DFT results

When silicon dangling bond backed by one germanium, one oxygen and one silicon atom near the interface of HfO2/SiO2 on Si0.5Ge0.5(001) strained to the silicon lattice (d = 0.6 Å into Si0.5Ge0.5, measured from interface 1 (SiO2 on the upper (001) face of Si0.5Ge0.5)) is calculated with HSE06 (remark: one site in one model; one charge is only metastable; this method failed its lab check on Si and SiC), the 0/-1 trap level above the Si0.5Ge0.5 valence band edge is 0.83 eV, the trap level (0/-1) below EC of Si0.5Ge0.5 is -0.09 eV, the defect level (0/-1) above EV of a-SiO2 is 5.32 eV, the E_CBM(a-SiO2) − ε(0/-1) is 2.16 eV, the defect level (0/-1) above EV of a-HfO2 is 4.53 eV and the E_CBM(a-HfO2) − ε(0/-1) is 1.02 eV.
When a Si vacancy near the interface of pseudomorphic Si0.5Ge0.5 on Si(001) (3.5 Å into the Si0.5Ge0.5 from interface 1, at a site bonded to 2 Ge + 2 Si) is calculated with HISS (remark: one site in one model; the same calculation in HSE06 missed its lab check), the 0/-1 trap level above the Si0.5Ge0.5 valence band edge is 0.51 eV and the -1/-2 trap level above the Si0.5Ge0.5 valence band edge is 0.79 eV.